compound; space group; case; theory; remark; result
InSb₂S₄F; -; point defect Mg(Sb) (5-fold site) in a sheet, 1 in 8; EV93; -; "cell spin magnetic moment 1 μB; highest spin moment of any atom 0.153 μB"
Au2Cu2Sn3Bi; P3m1; -; PBEsol; -; minimum optical phonon frequency ω_min at the Γ point (imaginary modes negative) 43.94 cm^-1
Ga2Ge2O7; C2/m; Al substituting for Ge, 1 in 6; r2SCAN; -; "unit-cell edge length a 6.099 Å; lattice parameter b 8.446 Å; c 4.882 Å; average of the 4 shortest interatomic distances from the doping site 1.780 Å; relative change in mean atomic volume -0.355 %"
Cd₂Zn₂Y₂Mg; C2/m; -; r2SCAN; -; "ρ_calc 6.001 g/cm^3; nearest-neighbor distance averaged over all atoms 2.753 Å; unit-cell edge length a 10.62 Å; lattice parameter b 4.641 Å; c 6.605 Å; ∠(a, c) of the conventional cell 108.5 °"
Ni₅Pd; P3̄m1; -; PBEsol; -; compression modulus 221 GPa
Ni₂Co₃Fe₂; -; (100) slab, about 8 Å thick (on the ordered crystal's own axes), with Mn for the outermost Fe; PBEsol; -; "nearest-neighbor distance averaged over all atoms 2.403 Å; geometric thickness (center to center of the outermost atoms) 7.137 Å; distance from a substituted site to the nearest host atom in the film 2.452 Å"
BiLaTe(100) surface; Pnma; 4.0 Å film; r2SCAN; -; "nearest-neighbor distance averaged over all atoms 3.296 Å; film thickness (nucleus to nucleus) 2.703 Å; minimum nearest-neighbour distance 3.249 Å"
nickel(II) aluminate; I4₁/amd; point defect Zr(Ni), 1 in 4; r2SCAN; doubtful: the cells may be in different spin or electronic states, so their differences needn't come from the stated change; "DOS near E_F (about ±0.4 eV) 0.007 states/eV per atom; highest spin moment of any atom 1.400 μB"